DFT results

| Crystal | Space group | Method | Mean Sb–neighbor distance (5 nearest neighbors) [angstrom] | Mean As–neighbor distance (5 nearest neighbors) [angstrom] |
|---|---|---|---|---|
| monoclinic Mg₂SbAsTe₄Br₂ | No. 8 | DFT-HSE06 | 3.049 | 2.912 |